Simulation summary

- gas-phase reaction Al(C2H5)Cl2 → AlHCl2 + C2H4: PBE0-D3(BJ) (remark: the same calculation in ωB97M-V missed its lab check) enthalpy of reaction at 298 K 144.6 kJ mol⁻¹, reaction entropy ΔS at T = 298 K and p = 1 bar 140 J/(mol K)
- 5-atom Pd cluster on a single sheet of h-BN, lowest heaped or upright form: r2SCAN+rVV10 minimum intra-cluster Pd-Pd bond length 2.54 Å, minimum distance to surface N atoms 2.33 Å, cluster charge by Bader (QTAIM) partitioning 0.08 e, cluster net spin magnetic moment from Hirshfeld analysis 2.0 Bohr magnetons, cluster–support adhesion energy, E_adh (gas-phase cluster fixed in the adsorbed geometry as reference, positive for binding) 2.02 eV
- sinoite (Si2N2O), In interstitial migration, path: the lowest for long-range travel along one line, charge +1: DFT (PBEsol) (remark: not checked against measurements) minimum eigenvalue of ΔPij = Pij(saddle) − ⟨Pij(ground state)⟩, averaged over orientations, P being the elastic dipole tensor (positive for expansion) -4.4 eV, intermediate principal value of the saddle-point elastic dipole tensor relative to the orientation-averaged ground state (positive = expansive) 0.1 eV, largest principal value of the saddle-point elastic dipole tensor relative to the orientationally averaged ground-state dipole tensor (positive for lattice expansion) 7.7 eV
- the gas-phase reaction ZnCl(hfac) → ZnCl + hfac, hfac: hexafluoroacetylacetonato: a collision-limit estimate on ωB97M-V//PBE0-D3(BJ) (remark: not checked against measurements) log10 of the upper-bound first-order rate constant (s⁻¹) in the high-pressure limit at 200 °C -25.7, log10 of the upper-bound first-order rate constant (s⁻¹) in the high-pressure limit at 300 °C -17.7, log10 of the upper-bound first-order rate constant (s⁻¹) in the high-pressure limit at 400 °C -12.2
- N2H4 adsorbed on Mo(110) with a precoverage of 1.7 (CH3)3CN nm⁻², 1.75 nm² cell: rev-vdW-DF2 (remark: this method missed its lab check on clean surfaces; the clean surface's cell may differ in width) ΔΔE_ads vs. clean surface (positive = weaker binding) 0.09 eV
- clean InP(110), reaction Al (adatom) + In (top layer) → Al (top layer) + In (adatom) (an adatom's exchange into the top layer), 1.47 nm² cell: rev-vdW-DF2//r2SCAN+rVV10 (remark: not checked against measurements; its electronic state is in doubt) barrier height 0.75 eV, ΔE‡_rev (referenced to an intermediate) 1.69 eV
- atomic H adsorbed on Ru(0001) precovered with 1.9 dmbd per nm², 1.59 nm² cell, dmbd: 2,3-dimethylbutadiene: r2SCAN+rVV10//rev-vdW-DF2 (remark: the same calculation in rev-vdW-DF2 missed its lab check on clean surfaces; the clean surface's cell may differ in width) ΔΔE_ads vs. clean surface (positive = weaker binding) -0.01 eV
- dissociation of adsorbed Al(CH2CHCH2)(N(CH3)2) into adsorbed Al(CH2CHCH2) and adsorbed N(CH3)2 on Al/Co-terminated CoAl(110): r2SCAN+rVV10//rev-vdW-DF2 (remark: this method puts whole depositions too far uphill; the slab's lower magnetic state isn't used) energy of reaction with all species adsorbed separately 0.00 eV
- m-HfO2, Ni incorporated on the Hf sublattice, charge +1, spin 1/2, about C1 symmetry, nucleus: Hf with 7 O at 2.04 to 2.37 Å, 2.37 Å from the atom with the most spin: r2SCAN on HSE06 geometries (remark: a lower, rearranged state exists; the ground state is unsure) atomic spin population (Voronoi partitioning) -0.010 electrons
- gaseous SiMe3(dmp), name: (3-dimethylaminopropyl)trimethylsilane: ωB97M-V//ωB97X-D3(BJ) (remark: not checked against measurements) VIE 8.19 eV, adiabatic ionisation energy to the rearranged cation 7.25 eV
- amorphous ZrO2 on amorphous Al2O3, Al atom (bonded to 4 O at 1.71 to 1.85 Å; 2.7 Å from the defect's centre; 4.4 Å into the amorphous Al2O3 from the interface) at an O vacancy (charge +2; 5.2 Å into the amorphous Al2O3 from the interface) in a stack: HSE06 ΔSCF (remark: atoms' shifts narrowly missed their lab check; one small model of the interface; includes a wider rearrangement of the stack; the frozen core made Al's shifts 12% off in test molecules) ΔEB(Al 2p) relative to the same atom in the defect-free system 1.38 eV
- amorphous mixed oxide of indium, gallium and zinc in the atomic proportions 2:1:2, O atom (bonded to 1 Ga and 2 Zn; 3.47 Å from the defect) at an O vacancy holding one H (charge +1; as H on metal; the missing O was bonded to 1 In and 2 Ga; nearest metals Ga at 2.1 Å, Ga at 2.4 Å, In at 2.7 Å, Zn at 3.2 Å and Zn at 3.2 Å): DFT (r2SCAN) (remark: such values missed their lab check; a learned potential made the glass) ¹⁷O quadrupole coupling constant (C_Q) 5.70 MHz, asymmetry ηQ of the quadrupole coupling tensor 0.27
- dried amorphous SiO2, with strained, exposed Si and 1.4 free OH per nm², O atom (bonded to C, and to Si of the surface) of intact adsorbed HCOOH, coverage 0.69 per nm²: r2SCAN on r2SCAN+rVV10 geometries (remark: one small patch, and a learned potential made the glass; the surface is metastable, as it has a lower form; at best metastable, as a reacted form is lower) ground-state Bader charge of O -1.28 e
- beta-Si3N4, Mg incorporated on the Si sublattice, charge 0, Cs symmetry, local vibrational mode: the 2nd highest of 6, mostly of atoms other than the defect's Mg: DFT (r2SCAN) (remark: a nearby empty level may soften the modes too much; may lie within the host's longitudinal optical band) harmonic wavenumber 1155 1/cm
- reaction Al(N(CH3)2)2(EtCp)* → Al(N(CH3)2)2* + (EtCp)* on Al/Ni-terminated NiAl(110): r2SCAN+rVV10//rev-vdW-DF2 (remark: the same calculation in rev-vdW-DF2 missed its lab check; an earlier saddle may be higher) activation energy from the adsorbed reactant 0.59 eV, transition-state energy relative to the gas-phase reactant -2.17 eV
- gas-phase protolysis Ir(EtCp)(cod) + HCl → Ir(cod)Cl + EtCpH, EtCpH: 1-ethylcyclopentadiene, cod: 1,5-cyclooctadiene: transition-state theory with Eckart tunneling on ωB97M-V//ωB97X-D3(BJ) (remark: this method missed its lab check on rates) log10 of the ratio of reaction rate to collision rate at 100 °C in the high-pressure limit -18.9, log10 of the ratio of reaction rate to collision rate at 200 °C in the high-pressure limit -15.8, log10 of the ratio of reaction rate to collision rate at 300 °C in the high-pressure limit -13.8, log10 of the ratio of reaction rate to collision rate at 400 °C in the high-pressure limit -12.4